DFT results

Q: What does ωB97M-V/SMD//B3LYP-D4 give for the second transition state for Al–Sb bond cleavage in Al(OH)2(H2O)-SbH2 (AlSb cluster model) by H3PO4 in aqueous solution (3 further explicit waters, etchant at 1 mol/L, a path on which the metal first binds the new group; at this point: Al-Sb breaks)?
A: The Wiberg bond index of the Al–Sb bond to the leaving group is 0.26, the partial charge on the central Al from IAO population analysis is 1.50 e and the q_IAO(leaving Sb) is -0.45 e.

Q: What does ωB97M-V/SMD//B3LYP-D4 give for the first transition state in the aqueous cleavage of the Al-Sb bond of Al(OH)2(H2O)-SbH2 (a cluster model of AlSb) by H3PO4 (3 further explicit waters, etchant at 1 mol/L, a path on which the metal first binds the new group; at this point: Al-O forms)?
A: The Wiberg bond index of the Al–Sb bond to the leaving group is 0.93, the partial charge on the central Al from IAO population analysis is 1.22 e, the q_IAO(leaving Sb) is -0.02 e and the Al-O Wiberg bond order (forming bond) is 0.15.